Simulation summary

Task: estimate the r2SCAN+rVV10 result for a 2D form of HfVS4 (+1.6% uniaxial strain in its plane, at right angles to a shortest lattice vector).
Answer: DOS near EF (about ±0.2 eV) 0.295 states/eV per atom, degree of spin polarisation around EF 92.82 % and largest atomic spin magnetic moment 1.251 μ_B

Q: What does revPBE give for ZrSi2 [Cmcm] (-0.5% biaxial strain in the (001) plane)?
A: The DOS near EF (about ±0.2 eV) is 0.212 states/eV per atom.

Task: estimate the PBE result for TiVI6 [P-31m] (+1% uniaxial strain along [0001]).
Answer: DOS near EF (about ±0.2 eV) 0.558 states/eV per atom, degree of spin polarisation around EF 53.38 % and largest atomic spin magnetic moment 2.078 μ_B

Task: estimate the r2SCAN result for FePdB [Ima2].
Answer: DOS near EF (about ±0.2 eV) 0.402 states/eV per atom, degree of spin polarisation around EF -51.92 % and largest atomic spin magnetic moment 2.697 μ_B